formula; space group; case; method; remark; result
HfMoSe2Te2; P-3m1; on the lattice of HfZrSe2Te2; PBEsol+DMFT; -; "largest lasting moment of a d shell in the paramagnet 0.671 μB; largest instantaneous moment of a d shell 2.026 μB; mass enhancement of the quasiparticles 1.598"
KRhO2; P63/mmc; -; PET-OMAD-S (machine-learned potential); -; "elastic constant C44 56.57 GPa; Poisson's ratio (Hill average) 0.257; longitudinal speed of sound in a polycrystal 6.196 km/s; transverse speed of sound in a polycrystal 3.545 km/s; elastic Debye temperature 507.4 K"
Al2GaInAs2Sb2; P2, No. 3; -; LDA; doubtful: it includes the strain energy of another functional's geometry; formation energy -0.20 eV per atom
AlTaSi; P3212, No. 153; -; r²SCAN; -; "lattice constant a 4.873 Å; lattice constant c 6.742 Å; density 8.480 g/cm³; mean distance to the nearest neighbour 2.646 Å"